* Zr3Fe2Rh intermetallic, slab cut parallel to the (110) plane, approx. thickness: 9 Å, orientation: {110} (parent cubic basis): PBEsol magnetic moment per atom 0.00 Bohr magnetons per atom
* IrRhCoCu [P3m1], (11-20) surface, 7.9 Å film: r²SCAN (remark: doubtful) workfunction 4.44 eV
* WP2 [Cmc21], Mg substituting for W, 1 in 12: PBEsol ΔE_sub 1.84 eV
* FrCuO2 (francium copper oxide) [Cmcm]: r²SCAN formation energy from the elements -1.10 eV/atom
* ordered PtS0.75Se1.25, Bi-for-Pt substitution (Bi_Pt) (site 4 of 4) in a sheet, 25% Bi doping: LDA (remark: doubtful) total spin magnetic moment of the cell 0.000 Bohr magnetons, largest local spin magnetic moment μ_spin 0.000 Bohr magnetons
* ordered Cd0.5Hg0.5Te [P2_1/c], 2D slab, number of layers: 1: LDA (VWN) theoretical minimum direct band gap 1.351 eV
* Nb2WAlC2 (niobium tungsten aluminum carbide) [P3m1], neutral vacant Nb site (Vac_Nb) (site 4 of 4), supercell of 48 atoms: vdW-DF-C09 density of states within about 0.4 eV of the Fermi energy 0.393 states/eV per atom
* La2NiRuO6 [P21/c], (010) surface, 5.6 Å film: HISS (remark: doubtful: the run may have ended in a false, metastable or unconverged electronic or spin state) VBM depth below vacuum 6.24 eV
* AgAl5 intermetallic [P-3m1]: r²SCAN theoretical E_gap 0.00 eV
* HfZrSnSe6 (hafnium zirconium tin selenide) [R3], 2D slab, 2-layer-thick film: HSE06+D3 theoretical E_gap 0.83 eV
* TiMoCu intermetallic [P4/nmm], (1 0 0) surface plane, 7.8 Å slab: r2SCAN+D3(BJ) surface energy per unit area 3.24 J m-2
* Mg3Ir2Ag intermetallic [P4/mmm]: HSE06 density of states within about 0.2 eV of the Fermi energy 0.250 states/eV per atom
* D022 NbAl3 [I4/mmm], Zr-for-Al substitution (Zr_Al) (site 1 of 2), 1 out of 27: MS-B86bl (remark: doubtful: it includes the strain energy of another functional's geometry) ΔE_sub 0.86 eV
* CaO2 (calcium oxide) [C2/c], (0 1 0) surface plane, 8.9 Å slab: HSE06 electron affinity 1.13 eV
* Ta2WCN2 [P1], neutral vacant Ta site (Vac_Ta) (6-fold site), supercell of 36 atoms: HSE06 density of states within about 0.4 eV of the Fermi energy 0.147 states/eV per atom
* ordered In0.25Al0.75P0.5As0.5 [P3m1], neutral vacant As site (Vac_As) (next to 4 Al), supercell of 32 atoms: r²SCAN average displacement of first-nearest-neighbor atoms away from the defect site -0.165 Å, largest atomic shift in the host crystal 0.453 Å